Calculated properties

hydrogenated amorphous silicon carbonitride (SiCN:H) with 39% H (modelled as Si36N22C28H54), reaction Si-N + H2 → Si-H + H-N of one molecule with one Si-N bond, at one 1.79 Å bond picked for a low transition state, with the attacked Si bonded to 1 N and 3 C, and the leaving N to 3 Si at angles of 106° and 115° to the bond by transition-state theory on r²SCAN+rVV10 (remark: not checked against measurements; the glass is a bond-switching model; other bonds change too; the highest of 2 saddles; rough, as the saddle's unstable mode wasn't resolved; no tunnelling or back reaction) → log10 of the attempt frequency in s⁻¹ at 25 °C, including the zero-point energy factor 6.7, log10(k/s⁻¹) at 400 °C, with the molecule already next to the bond -5.4, log10 of the reaction rate per bond in s⁻¹ at 400 °C, in equilibrium with the gas at 1 bar -7.2, log10 of the attempt frequency in s⁻¹ at 400 °C, including the zero-point energy factor 7.6, log10(k/s⁻¹) at 900 °C, with the molecule already next to the bond 0.2, log10 of the reaction rate per bond in s⁻¹ at 900 °C, in equilibrium with the gas at 1 bar -1.6